DFT results

crystal  symmetry  case  theory  DOS within ~0.4 eV of E_F [states/eV per atom]
HfTi3Si2Ge2  Fmmm  -  PBEsol  0.638
hafnium titanium silicide HfTiSi2  P21/m  -  PBEsol  0.352
Nb2RuPt  P4/mmm  neutral Ru-on-Nb antisite, 32-atom cell  PBEsol  0.771
cobalt nickel silicide Co2NiSi6  P-3m1  iron on the cobalt site (FeCo), 25% Fe doping  r2SCAN  0.308
Hf3ZrN4  Pmmm  -  LDA  0.302
Au  -  -  WC  0.268
LiRh  P-6m2  neutral Li interstitial, 36-atom cell  LDA  0.641
intermetallic Li3Pb  Fm-3m  silver on the lead site (AgPb), sublattice concentration 1/8  PBE  0.297
fluorite-type CoSi2  Fm-3m  In substituting for Si, 1 in 16  PBEsol  0.395
lanthanum rhodium boride LaRh3B2  P6/mmm  -  optB88-vdW  0.457
Si4Ge3C  P-43m  -  PBE+D3(BJ)  0.090
tantalum titanium silicide TaTi3Si4  Pmmm  -  PBE  0.602